Computed values

We ran r2SCAN+rVV10 on a Cl atom (bonded to W; accepting an H bond from O; one of 5 alike) of intact adsorbed WCl6 on amorphous HfO₂ with a surface OH density of 6.7 nm⁻² (at a coverage of 0.84/nm²) (remark: one small patch, and a learned potential made the glass; at best metastable, as a reacted form is lower; a bond of the surface opens) and found that its bond length Cl-W is 2.53 Å, its hydrogen-bond length from H to its acceptor (accepted from O) is 1.97 Å and its height above the adsorbate-free surface's top heavy atom is 1.1 Å.